Calculated properties

Q: What does r²SCAN+rVV10 give for WOBr4 (space group I4) (at 300 K)?
A: The median speed (heat carriers along the best direction) is 2.9 km/s and the median lifetime (heat carriers along the best direction) is 4.8 ps.